| Formula | System | Theory | Remark | non-dissociative adsorption energy (negative if bound) [eV] |
|---|---|---|---|---|
| dried a-SiO$_{2}$ with strained, exposed Si sites and 1.4 free OH/nm² | AsH3 adsorbed, 1.45 nm² cell | HSE06-D3(BJ)//r²SCAN+rVV10 | not checked against measurements; one patch of a glass that a learned potential made; the slab has a lower form | -0.51 |